Calculated properties

Sc2V2NiCu (#123), on the lattice of Sc2V2NiAg by GGA-PBE => DOS within ~0.2 eV of EF 0.997 states/eV per atom
TaWS2Se2, isolated sheet by PW91 => DOS within ~0.2 eV of EF 0.475 states/eV per atom
silver (#229) by LDA (VWN) (remark: doubtful) => DOS within ~0.2 eV of EF 0.279 states/eV per atom
Ta4Ru2N3 (#12), -0.75% biaxial strain in the (001) plane by LAK => DOS within ~0.2 eV of EF 0.562 states/eV per atom
AuCuSn8 (#21) by GGA-PBE => DOS within ~0.2 eV of EF 0.447 states/eV per atom
Mn6FeNi (#200) by GGA-PBEsol (remark: doubtful: the average over energy may be far from the value at the Fermi level itself, and can even change the other way) => DOS within ~0.2 eV of EF 1.441 states/eV per atom
Ge2ZrNbO6 (#123) by GGA-PBE => DOS within ~0.2 eV of EF 0.369 states/eV per atom
Ti6BC3 (#38), on the lattice of Mo6BC3 by DFT-LDA => DOS within ~0.2 eV of EF 0.696 states/eV per atom
rock-salt CdTe (Fm-3m) by GGA-PBEsol => DOS within ~0.2 eV of EF 0.438 states/eV per atom, average band velocity magnitude at EF 5.803 10⁵ m/s, isotropic shear modulus μ (Hill approximation) 21.14 GPa, Young's modulus (Voigt–Reuss–Hill average) 56.38 GPa, stiffness matrix element C11 102.5 GPa, stiffness matrix element C12 33.45 GPa [experiment: CdTe (F-43m): shear modulus 14.2 GPa; CdTe (zincblende, F-43m): Young's modulus 37 GPa]
WTaS4 (P-6m2) by vdW-DF-cx => DOS within ~0.2 eV of EF 0.391 states/eV per atom
CoNi3 (#166) by r²SCAN => DOS within ~0.2 eV of EF 1.073 states/eV per atom, average band velocity magnitude at EF 3.425 10⁵ m/s, spin polarisation near the Fermi level -74.16 %, highest spin magnetic moment among all atomic sites 1.916 μ_B [experiment: CoNi3 (Fm-3m): ordered moment 1.9 μB (for Co, neutron diffraction)]
Ta4C (#221) by GGA-PBE => DOS within ~0.2 eV of EF 0.830 states/eV per atom, isotropic shear modulus μ (Hill approximation) 30.87 GPa, Young's modulus (Voigt–Reuss–Hill average) 88.70 GPa, stiffness matrix element C11 280.3 GPa, stiffness matrix element C12 209.0 GPa, stiffness matrix element C44 28.05 GPa
Hf3Nb2N5 (#166), at 3 GPa by r²SCAN => DOS within ~0.2 eV of EF 0.331 states/eV per atom
W2NiAl5 (#123) by GGA-PBEsol => DOS within ~0.2 eV of EF 0.571 states/eV per atom, spin polarisation near the Fermi level -15.07 %, highest spin magnetic moment among all atomic sites 0.100 μ_B
Pd5ZnSe (#123) by GGA-PBEsol => DOS within ~0.2 eV of EF 0.249 states/eV per atom
K2PtCl6-type Rb2WCl6 by revPBE => DOS within ~0.2 eV of EF 1.451 states/eV per atom
LiPdGa2 (#225) by AM05 => DOS within ~0.2 eV of EF 0.234 states/eV per atom, average band velocity magnitude at EF 10.59 10⁵ m/s
W4NS (#119) by AM05 => DOS within ~0.2 eV of EF 0.825 states/eV per atom
TiTa (#65), -1.5% uniaxial strain along [100] by GGA-PBE => DOS within ~0.2 eV of EF 1.679 states/eV per atom, average band velocity magnitude at EF 3.667 10⁵ m/s
O3-NaTiS2 (R-3m) by WC => DOS within ~0.2 eV of EF 0.593 states/eV per atom, average band velocity magnitude at EF 2.752 10⁵ m/s, spin polarisation near the Fermi level 25.07 %, highest spin magnetic moment among all atomic sites 0.354 μ_B
HfCrN2 (P4/mmm) by r²SCAN => DOS within ~0.2 eV of EF 0.314 states/eV per atom, average band velocity magnitude at EF 6.055 10⁵ m/s, spin polarisation near the Fermi level 40.01 %, highest spin magnetic moment among all atomic sites 3.068 μ_B
Zr3CN (#161), +3% biaxial strain in the (0001) plane by GGA-PBEsol => DOS within ~0.2 eV of EF 0.776 states/eV per atom, mean biaxial stress (tension positive) 10.91 GPa
Ti2WNiSi4 (#6), -2.4% biaxial strain in the (001) plane by GGA-PBE => DOS within ~0.2 eV of EF 0.404 states/eV per atom
hexagonal diamond tin, -3% biaxial strain in the (11-20) plane by r²SCAN => DOS within ~0.2 eV of EF 0.034 states/eV per atom, E_strain 18.97 meV/atom, mean biaxial stress (tension positive) -2.903 GPa
CoNi3GeSi3 (#6), +2% biaxial strain in the (010) plane by GGA-PBEsol => DOS within ~0.2 eV of EF 0.301 states/eV per atom, E_strain 2.443 meV/atom, mean biaxial stress (tension positive) 1.547 GPa
AuAgSe (#47), at 15 GPa by MS2 => DOS within ~0.2 eV of EF 0.269 states/eV per atom
GaBNSb (#160), at 9 GPa by GGA-PBEsol => DOS within ~0.2 eV of EF 0.145 states/eV per atom
ZrTiSi4 (#22) by GGA-PBE => DOS within ~0.2 eV of EF 0.349 states/eV per atom
BaPbSn2Se6 (#123) by GGA-PBEsol (remark: doubtful) => DOS within ~0.2 eV of EF 0.402 states/eV per atom
Ga2SbAs3 (#44) by SCAN => DOS within ~0.2 eV of EF 0.167 states/eV per atom
TiSnTe4 (P3m1) by r²SCAN+rVV10 => DOS within ~0.2 eV of EF 0.420 states/eV per atom
Mn3RhN (#221), +2.4% biaxial strain in the (001) plane by GGA-PBE (remark: doubtful) => DOS within ~0.2 eV of EF 1.364 states/eV per atom